tetragonal ZrO₂ by LDA => computed band gap 3.98 eV; vs observed: band gap = 5.8 eV (tetragonal)
ZrGeO4 (space group P4/nbm) by PBEsol => computed band gap 3.59 eV
CoNiGeSi (space group P21), +1% biaxial strain in the (001) plane by rev-vdW-DF2 => density of states within about 0.2 eV of the Fermi level 0.493 states/eV per atom
GaIn₃Se₄ (space group P3m1), -2% uniaxial strain parallel to [1-100] by MACE-MPA-0+D3(BJ) (machine-learned potential) => volume 28.7 Å³/atom